Calculated properties

Compound & Case & Method & Remark & Result \\
\hline
Al$_{0.67}$Sc$_{0.33}$N (wurtzite), Mg content 8.33% and Si content 8.33% of cation sites & zero pressure, single Al$_{24}$Sc$_{16}$Si$_4$Mg$_4$N$_{48}$ SQS realization, uniform (no nucleation or domain walls) switching through the layered hexagonal structure & r2SCAN+rVV10 & - & mean anion–cation relative displacement 1.045 Å; average effective charge carried by an anion during switching -3.04 e \\
gaseous TiClI & name: chloroiodotitanium & binary-encounter-Bethe (BEB) theory on G0W0 levels//ωB97X-D3(BJ) & not checked against measurements & Maxwellian electron-impact ionization rate coefficient at T$_e$ = 2 eV 6.1e-16 m³/s; Maxwellian electron-impact ionization rate coefficient at T$_e$ = 3 eV 4.5e-15 m³/s; Maxwellian electron-impact ionization rate coefficient at T$_e$ = 5 eV 2.6e-14 m³/s; Maxwellian electron-impact ionization rate coefficient at T$_e$ = 10 eV 1.1e-13 m³/s \\